| Compound | Space group | Case | Functional | Result |
|---|---|---|---|---|
| MgPtPdGa | Pmmm | - | GGA-PBEsol | D(E) averaged from about 0.2 eV below to about 0.2 eV above E_F 0.345 states/eV per atom; mean magnitude of the group velocity on the Fermi surface 7.434 10⁵ m/s; Voigt–Reuss–Hill shear modulus 55.89 GPa; Young's modulus E in the Hill approximation 149.5 GPa; unscreened plasma energy averaged over polarisation directions 7.109 eV; direction-averaged ρλ 10.14 10⁻¹⁶ Ω m² |
| BiP3 | R3, No. 146 | - | M05 | computed band-gap energy 1.80 eV |
| AsLaMn2Sb | Cmcm, No. 63 | - | HISS | computed band-gap energy 0.00 eV |
| Na2Ga2Se3Te | C2 | on the lattice of Ag2Ga2Se3Te | PET-OMat-S (machine-learned potential) | frequency of the lowest Γ-point optical mode (negative values denote imaginary frequencies) 24.75 cm^-1 |
| VInO2 | R-3m | - | GGA-PBEsol | D(E) averaged from about 0.2 eV below to about 0.2 eV above E_F 0.800 states/eV per atom; mean magnitude of the group velocity on the Fermi surface 2.096 10⁵ m/s; electron spin polarization in an energy window around E_F 81.73 %; maximum local spin moment 1.337 μ_B |
| GaAl4N5 | Imm2 | - | GGA-PBEsol | average volume per atom 10.7 Å³/atom |
| Br4Cu2LiNa | I222, No. 23 | - | LDA | electron effective mass m* 0.51 m₀ |
| Cs2K2P2Zn | R-3m, No. 166 | (11-20) plane strained biaxially by +0.75% | PET-MAD-S 1.6 (machine-learned potential) | average volume per atom 38.8 Å³/atom |